We ran PET-OMAD-S (machine-learned potential) on Ta2WMo2 (Fmmm) (remark: without LO-TO splitting) and found that its maximum zone-center phonon frequency (no LO-TO splitting) is 223 cm^-1.

When Nb3CN2 (P-6m2) is calculated with PBE (remark: without LO-TO splitting), the maximum zone-center phonon frequency (no LO-TO splitting) is 654 cm^-1.

We ran PET-OMat-S (machine-learned potential) on In3Al2As4Sb (Cm) (remark: without LO-TO splitting) and found that its maximum zone-center phonon frequency (no LO-TO splitting) is 329 cm^-1.

When Os2P2NCl (Pc) is calculated with LDA (remark: without LO-TO splitting), the maximum zone-center phonon frequency (no LO-TO splitting) is 572 cm^-1.

We ran PBE on W2MoSi6 (Fmmm) (remark: without LO-TO splitting) and found that its maximum zone-center phonon frequency (no LO-TO splitting) is 432 cm^-1.

We ran LDA on CdMnCl4 (C2/m) (remark: without LO-TO splitting) and found that its maximum zone-center phonon frequency (no LO-TO splitting) is 251 cm^-1.

When ZrTiGeSi3 (C2) is calculated with SevenNet-l3i5 (machine-learned potential) (remark: without LO-TO splitting), the maximum zone-center phonon frequency (no LO-TO splitting) is 395 cm^-1.

We ran PBE on CoNiB2 (Pmc2_1) (remark: without LO-TO splitting) and found that its maximum zone-center phonon frequency (no LO-TO splitting) is 762 cm^-1.

We ran SevenNet-0 (machine-learned potential) on ordered NiGe0.5Si0.5 (P2_1/m) (remark: without LO-TO splitting) and found that its maximum zone-center phonon frequency (no LO-TO splitting) is 338 cm^-1.

We ran SevenNet-l3i5 (machine-learned potential) on MgCdZn2Te4 (Cm) (remark: without LO-TO splitting) and found that its maximum zone-center phonon frequency (no LO-TO splitting) is 240 cm^-1.

When Co2AgCu (P4mm) is calculated with MACE-MPA-0 (machine-learned potential) (remark: without LO-TO splitting), the maximum zone-center phonon frequency (no LO-TO splitting) is 225 cm^-1.

When TiSiO4 (Cmmm) is calculated with LDA (remark: without LO-TO splitting), the maximum zone-center phonon frequency (no LO-TO splitting) is 871 cm^-1.